When Li4Fe3GaO8 (P-4m2) (elements: Fe and Li) is calculated with r2SCAN+U+rVV10, the energy cost of the most favourable interchange of one iron atom and one lithium atom is 0.86 eV.